{"compound": "Nb6C5O", "space_group": "C2/m", "method": "r2SCAN", "real part ε1 of the complex permittivity for 633 nm light": -9.4, "imaginary relative permittivity (2nk) at 633 nm": 19}
{"compound": "Mg3ZrIr4", "space_group": "P4/mmm", "method": "r2SCAN", "stiffness coefficient c11 [GPa]": 300, "stiffness coefficient c12 [GPa]": 92.8, "stiffness coefficient c13 [GPa]": 128, "stiffness coefficient c33 [GPa]": 264, "stiffness coefficient c44 [GPa]": 102, "stiffness coefficient c66 [GPa]": 70.4}